tetragonal ZnInGeAs$_{3}$ in I$\bar{4}$2d
functional: DFT (r2SCAN)
density: 5.39 g/cm³
energy above competing phases: 27 meV/atom
cohesive energy: 2.97 eV/atom